Calculated properties

HSE06 hybrid DFT run on AlGa2InP4 (space group I-4), tin replacing aluminum, substituted fraction x = 1/5 (remark: doubtful: it includes the strain energy of another functional's geometry) finished: substitution energy E_sub = 2.68 eV
r2SCAN+SOC run on AgInTe4Zn2 (space group I-42m), copper replacing zinc, substituted fraction x = 1/8 (remark: doubtful: it includes the strain energy of another functional's geometry) finished: substitution energy E_sub = 1.05 eV